Simulation summary

Q: What does PBE give for a neutral V_Ti center in Ti2 Zr1 [P6/mmm, no. 191] (supercell size: 36 atoms)?
A: The electronic density of states near the Fermi level (within about 0.4 eV) is 1.189 states/eV per atom.

Q: What does LDA give for CuSnO2 [P4mm]?
A: The atomic volume is 15 Å³ per atom.

Q: What does PET-OMAD-S (machine-learned potential) give for B2 HfRu(110) surface [Pm-3m, no. 221] (9.2 Å thick film)?
A: The surface formation energy is 2.3 J/m².

Task: estimate the HSE06 result for N2 Sc1 Y1(110) surface [P4/mmm, no. 123] (4.7 Å thick film).
Answer: computed E_gap 1.4 eV